First-principles data

With r2SCAN, we obtain for niobium incorporated on the copper sublattice (Nb_Cu) in CuAl2 (copper dialuminide) [I4/mcm] (remark: not checked against measurements) a defect formation energy of dissolved Nb, chemical potentials fixed by bulk Nb and bulk Cu of 1.87 eV.
With HISS, we obtain for O_i in a-Ga-Zn-O (Ga:Zn = 1:5) (remark: a learned potential made the glass; not checked against measurements; it may sooner change its charge at most sites; a lower hop is often missed) a standard deviation over sites of the lowest single-hop barrier (charge 0, the O-O bond passes to another pair of O) of 0.36 eV.
Calculations on Al on La's site next to Ge on La's site in hexagonal La2O3 [P-3m1] (charge -1, atom: Al with 4 O at 1.77 to 1.83 Å, part of the defect) with r2SCAN yield a ground-state q_Bader(Al) of 2.47 e.
With r2SCAN, we obtain for a Zn atom (bonded to 4 O; to 5 O without the defect; 3.19 Å from the defect) at an O vacancy (charge 0; the missing O was bonded to 1 In and 3 Zn; nearest metals Zn at 1.7 Å, In at 1.8 Å, Zn at 2.1 Å, Zn at 2.2 Å and Zn at 3.2 Å) in amorphous oxide of In and Zn in the atomic ratio 1:5 (remark: not checked against measurements; a learned potential made the glass; includes a lasting rearrangement of the glass; with the core hole its sign may differ) an initial-state contribution to the Zn 1s binding energy shift from the average over Zn atoms in the defect-free film of 0.71 eV and an initial-state Zn 1s core-level binding energy shift relative to the same atom in the defect-free structure of 0.74 eV.
Calculations on Co at the Σ5 (001) twist grain boundary in fcc Ir (substituting for Ir, 1.35 solute atoms per nm²) with PBEsol + Landauer transport (remark: the same calculation in r2SCAN missed its lab check on pure metals' clean boundaries; what a magnetic solute adds depends strongly on the functional; the functionals differ on the solute's moment; may not be converged) yield an increase in resistance-area product over the clean boundary of 0.020 fΩ m², an AR of 0.621 fΩ m², a mean electron reflectance of 55.9 % and a ballistic Landauer conductance per unit area of 0.9006 ×10¹⁵ S/m².
With PBEsol on HSE06 geometries, we obtain for an N dangling bond (backed by three Al) with S in place of the N (charge 0; 0.7 Å into the Al0.25Ga0.75N from the interface at the N face (000-1) of Al0.25Ga0.75N; nearest its centre are S at 0.0 Å, Al at 2.2 Å and Al at 2.2 Å) in a stack of Al2O3 film on the Al0.25Ga0.75N(0001) substrate (remark: atoms' shifts narrowly missed their lab check; one small model of the interface; the glass has partly ordered) a defect-induced initial-state Al 2p binding-energy shift averaged over 3 atoms 2.2 Å from the defect center of 0.08 eV, an initial-state O 1s XPS shift produced by the defect at a single atomic site 2.9 Å from its center of -0.20 eV, an initial-state O 1s XPS shift produced by the defect at a single atomic site 3.0 Å from its center of -0.16 eV, a defect-induced initial-state N 1s binding-energy shift averaged over 6 atoms 3.2 Å from the defect center of -0.01 eV, an initial-state O 1s XPS shift produced by the defect at a single atomic site 3.3 Å from its center of -0.09 eV and a defect-induced initial-state N 1s binding-energy shift averaged over 3 atoms 3.4 Å from the defect center of 0.12 eV.
With ωB97M-V//r²SCAN+rVV10, we obtain for the ligand transfer F* + AlCl2(CH3) → Cl* + AlFCl(CH3), which hands Cl to a top Hf atom (originally bonded to 5 F and 3 O) on surface-fluorinated monoclinic HfO2(-111) (F coverage: 18.3 atoms/nm²) (surface area of 1.31 nm² per cell) (remark: not checked against measurements; the starting site has a lower form; the surface is metastable, as it has a lower form) an energy of the most strongly bound state found relative to the separated reactants of -1.71 eV.
Calculations on the aqueous cleavage of the Si-H bond of Si(CH3)3-H (a cluster model of hydrogen-rich SiC or SiCO) by OH⁻ (3 further explicit waters, etchant at 1 mol/L, associative path) with PBE0-D3(BJ)/SMD//B3LYP-D4 (remark: this method missed its lab check) yield a relative Gibbs energy of the pre-reactive complex (25 °C, separated reactants as zero) of 31.5 kJ mol⁻¹, a Gibbs free energy of the first transition state (Si-O bond formation) relative to the separated reactants at 25 °C of 85.9 kJ mol⁻¹, a ΔG(INT1, adduct) at 25 °C relative to separated reactants of 75.4 kJ mol⁻¹, a G_rel(TS2) at 25 °C (Si–H bond rupture, isolated reactants = 0) of 81.2 kJ mol⁻¹, a ΔG(IM2) relative to isolated reactants (bond cleaved, new group on central atom, T = 25 °C) of 30.9 kJ mol⁻¹ and a Gibbs free energy of the product complex relative to the separated reactants at 25 °C of -61.7 kJ mol⁻¹.
With r²SCAN+rVV10, we obtain for the reaction Sn-O-H* + GaMe3 → Sn-O-GaMe2* + CH4 (next cycle's ligand exchange; following O-H* + SnCl4 → O-SnCl3* + HCl and then O-SnCl3* + H2O → O-SnCl2(OH)* + HCl and then O-SnCl2(OH)* + H2O → O-SnCl(OH)2* + HCl and then O-SnCl(OH)2* + H2O → O-Sn(OH)3* + HCl; the grafted Sn is bonded to one O and one OH of the surface) on α-cristobalite SiO2(101) with 4.9 single silanols per nm² (1.63 nm² cell) (remark: the starting surface has a lower form) a position of the slab's highest filled level on the vacuum scale prior to the reaction step of -7.86 eV, a lowest unoccupied orbital energy of the unreacted slab on the vacuum scale of -2.91 eV and a μ_z(TS) − μ_z(initial surface) per cell with z pointing out of the surface of 0.06 e Å.
With ωB97M-V//ωB97X-D3(BJ), we obtain for the protonolysis reaction TiI4 + CH3C(O)OH → Ti(CH3C(O)O)I3 + HI in the gas phase (remark: this method missed its lab check on activation energies) a ΔH‡(298 K) relative to separated reactants on the singlet surface of 14.8 kJ mol⁻¹.
Calculations on the etch step (*Ge)2(*GeF)GeF + MeOH(g) → (*Ge)2(*GeF)Ge(OCH3) + HF(g) (MeOH replacing F) on Ge(100)-(2×1):F with one F per dimer atom (simulation cell of 1.28 nm²) with HSE06-D3(BJ)//r²SCAN+rVV10 (remark: r2SCAN+rVV10 missed its lab check on barriers) yield an energy barrier from the adsorbed reactants to the transition state of 0.46 eV, an E(TS) − E(separated reactants) of -0.19 eV, a transition-state energy relative to the adsorbed products of 0.42 eV and an effective activation energy E_a,eff (largest rise from any state to any subsequent state, desorption included) of 0.60 eV.
Calculations on Ge dangling bond with two Ge and one O back bonds near the Ge(001)/Al2O3 interface (0.9 Å into the Ge from interface 1, the upper (001) face of Ge against Al2O3, total charge 0, reaction: Ge• + HCl → Ge-Cl + H) with RPBE (remark: one path at one site in one model; the released atom ends up bonded, not free; not checked against measurements) yield an E_a,fwd of 0.18 eV.
Calculations on a chlorine–scandium defect pair (Cl_O–Sc_Zr) in monoclinic zirconia (charge -1, spin 1/2, on the O site with 3 Zr at a mean 2.09 Å, about C1 symmetry, nucleus: Zr with 7 O at 2.07 to 2.28 Å, 3.14 Å from the atom with the most spin) with HSE06 (remark: hardly checked against measurements for such a metal; much of the isotropic part may be the PAW potential's error; the isotropic part is numerically unsure by about 3 MHz; the orbital term is left out, and may be large; the isotropic part lacks core polarization) yield an a_iso(⁹¹Zr) of 33.3 MHz.
With RPBE on r²SCAN geometries, we obtain for gold incorporated on the silicon sublattice (Au_Si) in Mo3Si (trimolybdenum silicide) [Pm-3n] (rich limits from the elemental reference phases or the onset of spontaneous vacancy formation, neglecting secondary compound phases) (remark: not checked against measurements) an Au impurity formation energy in the Mo-rich limit, referenced to bulk Au of 0.67 eV and an Au impurity formation energy in the Si-rich limit, referenced to bulk Au of 1.89 eV.
With r²SCAN-D4/SMD//B3LYP-D4, we obtain for the aqueous cleavage of the Si-O bond of SiF-O at a bridgehead of the cage Si(OSiH2O)3SiH (a cluster model of SiO2) by H3PO4 (1 M etchant, 3 more waters treated explicitly, associative channel) (remark: this method missed its lab check) a relative Gibbs energy of the pre-reactive complex (25 °C, separated reactants as zero) of 29.8 kJ mol⁻¹, a Gibbs free energy of the first transition state (Si-O bond formation) relative to the separated reactants at 25 °C of 57.8 kJ mol⁻¹, a G(adduct intermediate) − G(separated reactants) at 25 °C of 42.0 kJ mol⁻¹, a ΔG(separated reactants → TS2) for Si–O bond cleavage with transfer of hydrogen at 25 °C of 52.5 kJ mol⁻¹ and a Gibbs free energy of the product complex relative to the separated reactants at 25 °C of 6.6 kJ mol⁻¹.
Calculations on a titanium–vacancy defect pair (Ti_Si–V_C) in 4H-silicon carbide [P63mc] (4H polytype, charge +2, on the C site with 4 Si at 1.88 to 1.90 Å and the Si site with 4 C at 1.88 to 1.89 Å, atom: Si with 3 C at 1.84 to 1.86 Å, 2.0 Å from the defect) with PBEsol ΔSCF on r²SCAN geometries (remark: such values missed their lab check; the frozen core may make Si's shifts 10 to 20% too large) yield a Si 2p BE shift referenced to the same crystallographic site in the pristine host of 0.87 eV and a Si 2p XPS chemical shift vs. the mean of all silicon sites in the defect-free crystal of 0.89 eV.